Calculated properties

r²SCAN+SOC gives a neutral P-on-Nb antisite in ZrNb2P (Cmcm) (24-atom cell, from the pure elements) (remark: doubtful: it includes the strain energy of another functional's geometry) a formation energy of 0.66 eV. r²SCAN predicts that the (100) surface of Rb2CrCl4 (I4/mmm) (7.4 Å film) has an electron affinity of 3.49 eV. r²SCAN gives the Ni-Cu compound NiCu₈ (I4/mmm, tetragonal) a formation energy of 0.01 eV/atom. r²SCAN+rVV10 predicts that the Sc_Ba defect (site 2 of 2) in barium tungsten oxide (Ba₃W₂O₉) (R3̄m, rhombohedral) (1-in-6 replacement) (remark: doubtful) has a net spin moment of the cell of 0.500 μB and a largest spin moment on one atom of 0.145 μB. r²SCAN gives Co₂LaAsN(100) (Cmcm, orthorhombic) (thickness t = 3.7 Å) a density of states within about 0.2 eV of the Fermi level of 0.603 states/eV per atom, a spin polarisation near the Fermi level of 9.64 % and a largest spin moment on one atom of 1.116 μB. HSE06 gives the (110) surface plane of cesium thallium ruthenium fluoride (Cs₂TlRuF₆) (Fm3̄m, cubic) (thickness t = 13.0 Å) a magnetic moment of 0.10 μB/atom. r²SCAN gives the (112̄0) surface plane of sodium lithium zinc telluride (NaLiZnTe₂) (P3m1, trigonal) (thickness t = 13.3 Å) an electron affinity of 2.98 eV. HISS predicts that CdHgZnS3 (P21) has a calculated widest gap near the Fermi level of 2.357 eV and a calculated gap between filled and empty levels of 2.357 eV.